Simulation summary

Crystal  Space group  Functional  Computed lowest direct bandgap [eV]
ScGaO₃  Pmn2₁  DFT-HSE06  4.777